First-principles data

LAK on r2SCAN geometries gives an In atom (bonded to 5 O; to 6 O without the defect; 2.58 Å from the defect) at an O vacancy holding two H (charge +2; as one H on metal and a hydroxyl; the missing O was bonded to 2 In, 1 Ga and 1 Zn; nearest metals Ga at 1.7 Å, Zn at 2.0 Å, In at 2.6 Å, In at 2.9 Å and Ga at 3.1 Å) in underdense amorphous InGaZnO4 of density 5.53 g/cm³ (remark: such values missed their lab check, which had only other elements; a learned potential made the glass) a C_Q(¹¹⁵In) of 168 MHz.